[GGA-PBEsol] tetragonal Mg2Si(100) surface (P4/nmm, No. 129), slab thickness = 10.3 Å: vacuum work function = 3.82 eV
[GGA-PBEsol] ZrAgAl (Cmcm), (110) surface, 9.1 Å film: vacuum work function = 3.38 eV
[HSEsol] trigonal CuZnTe2(11-20) surface (P3m1, No. 156), slab thickness = 6.2 Å: vacuum work function = 5.74 eV
[rev-vdW-DF2] tetragonal PtCu3(100) surface (I4/mmm, No. 139), slab thickness = 5.6 Å: vacuum work function = 5.18 eV
[HSE06 hybrid DFT] hexagonal Sr2Mg6Sn3(10-10) surface (P-62m, No. 189), slab thickness = 14.9 Å: vacuum work function = 3.33 eV
[r2SCAN meta-GGA] Ta4WSe10, Bi substituting for Ta (site 4 of 4) in a sheet, 1 in 8: vacuum work function = 5.51 eV
[rev-vdW-DF2] monoclinic La2PtSn2(010) surface (C2/m, No. 12), slab thickness = 7.0 Å: vacuum work function = 3.62 eV
[mBEEF] trigonal TaMoN2(11-20) surface (P-3m1, No. 164), slab thickness = 8.6 Å: vacuum work function = 3.64 eV
[HSE12s] orthorhombic LaZn5Ga2(010) surface (Immm, No. 71), slab thickness = 14.1 Å: vacuum work function = 4.08 eV
[GGA-PBEsol] tetragonal LaZnSi(110) surface (I4_1md, No. 109), slab thickness = 7.5 Å: vacuum work function = 3.45 eV
[r2SCAN+SOC] B2 LiTl(110) surface, slab thickness = 12.1 Å (remark: doubtful): vacuum work function = 3.68 eV
[HSE06 hybrid DFT] tetragonal MgNbPt2(110) surface (P4/mmm, No. 123), slab thickness = 6.1 Å: vacuum work function = 4.37 eV
[r2SCAN meta-GGA] TiMo2NbC4 (C2/m), (010) surface, 7.7 Å film: vacuum work function = 3.94 eV
[HISS] hexagonal Zr3Ir2PdAl3(10-10) surface (P-62m, No. 189), slab thickness = 18.5 Å: vacuum work function = 3.96 eV
[DFT-LDA] Ru2CoCuAl4, slab cut parallel to the (110) plane, ~8 Å thick, outermost Al replaced by Ir: vacuum work function = 5.27 eV
[HSE06 hybrid DFT] orthorhombic ScNbP(010) surface (Pnma, No. 62), slab thickness = 7.1 Å: vacuum work function = 3.70 eV
[r2SCAN+SOC] hexagonal Zr3Pt2PdZn3(10-10) surface (P-62m, No. 189), slab thickness = 18.6 Å: vacuum work function = 4.05 eV
[GGA-PBEsol] ZnGaSnSb3 (Imm2), (100) surface, 8.8 Å film: vacuum work function = 4.58 eV
[r2SCAN+rVV10] Co3NiO8 (R-3m), sheet, 2 layers: vacuum work function = 8.11 eV
[WC] rhombohedral Y2InP(11-20) surface (R-3m, No. 166), slab thickness = 5.8 Å: vacuum work function = 3.21 eV
[r2SCAN meta-GGA] monoclinic PdAu2Sn2(001) surface (C2/c, No. 15), slab thickness = 13.1 Å: vacuum work function = 4.57 eV
[MS-PBEl] tetragonal CrCuAl(101) surface (P4/nmm, No. 129), slab thickness = 8.3 Å: vacuum work function = 3.90 eV
[HSEsol] orthorhombic Ta2NbW3Mo6(001) surface (Immm, No. 71), slab thickness = 20.1 Å: vacuum work function = 4.72 eV
[HSE06 hybrid DFT] CoPd (P-6m2), (11-20) surface, 6.6 Å film: vacuum work function = 4.36 eV
[r2SCAN meta-GGA] rhombohedral In5Sn(10-10) surface (R32, No. 155), slab thickness = 6.6 Å: vacuum work function = 4.06 eV
[r2SCAN meta-GGA] tetragonal ordered W0.4Mo0.6(110) surface (I4/mmm, No. 139), slab thickness = 6.7 Å: vacuum work function = 4.80 eV
[GGA-PBEsol] V2Ir3Al (P4/mmm), (110) surface, 5.9 Å film: vacuum work function = 4.93 eV
[r2SCAN meta-GGA] Ta3Mo8 (C2/m), (001) surface, 11.9 Å film: vacuum work function = 3.84 eV
[r2SCAN meta-GGA] IrCoAl2, (110) film, about 10 Å thick, with Ge for the outermost Al: vacuum work function = 4.90 eV
[r2SCAN meta-GGA] tetragonal AgCu2(110) surface (I4/mmm, No. 139), slab thickness = 9.6 Å: vacuum work function = 4.33 eV
[BLYP] tetragonal Ti2V2Ir(101) surface (I4/mmm, No. 139), slab thickness = 11.9 Å: vacuum work function = 2.33 eV
[r2SCAN meta-GGA] orthorhombic Ru5PdGa6(001) surface (Immm, No. 71), slab thickness = 19.1 Å: vacuum work function = 4.76 eV